| formula | case | theory | P–Si distance for the bond formed in the reaction, in the product [Å] | r(Si-Si), bond formed, in the product geometry [Å] |
|---|---|---|---|---|
| clean silicon (001) surface with a 2×1 reconstruction | reaction P(SiH3)3(g) → P(SiH3)2* + SiH3* (dissociative adsorption; the two halves go to the two atoms of one dimer) at whichever two nearby dimer atoms give the lowest path (bare Si and bare Si), periodic surface cell, 2.36 nm² | r²SCAN+rVV10 | 2.28 | 2.34 |